DFT results

GaInAl2N4 in C2/m, -0.75% uniaxial strain along [001] / HSE06 / mean atomic volume: 9.6 Å³/atom